Simulation summary

* Pd4InSn2Sb in Pmm2: DFT (r2SCAN) (remark: without LO-TO splitting) highest phonon wavenumber at q = 0 (without LO–TO splitting) 177 cm^-1
* La₂PtAu in Pmc2₁: PET-OMat-S (machine-learned potential) (remark: without LO-TO splitting) highest phonon wavenumber at q = 0 (without LO–TO splitting) 120 cm^-1
* Ga₂NSb in P3m1, at 15 gigapascals: DFT-PBEsol (remark: without LO-TO splitting) highest phonon wavenumber at q = 0 (without LO–TO splitting) 626 cm^-1
* Ca₂MnBiO₆ in C2/m: MACE-MPA-0 (machine-learned potential) (remark: without LO-TO splitting) highest phonon wavenumber at q = 0 (without LO–TO splitting) 652 cm^-1